Computed values

1. In0.625Al0.375P–Zn0.75Mg0.25Se0.875Te0.125 heterointerface on In0.25Ga0.75As(110): HSE06 with spin–orbit coupling hole barrier from the first layer into the second 0.247 eV, calculated first layer's gap 2.17 eV, calculated second layer's gap 2.25 eV